First-principles data

* Hf in place of Zr at the 180° domain wall on (100) in polar orthorhombic (Pca21) Hf0.5Zr0.5O2, with the tetragonal pattern kept and the polar layers in register, cations ordered in planes that alternate along c, charge 0, defect at (0.5, 0, 0.5) of the non-polar parent's cell, one defect per 51 Å² of wall, wall moving with oxygen staying in its cation tetrahedron: PBEsol on r2SCAN+rVV10 geometries (remark: not checked against measurements; the fixed cell favours places midway through a step; depends on the cell's width) barrier for the wall to step through the defect (easier direction) 0.315 eV, barrier for the wall to step through the defect (harder direction) 0.315 eV, highest overall climb for the wall to pass the defect (easier direction) 0.316 eV, highest overall climb for the wall to pass the defect (harder direction) 0.317 eV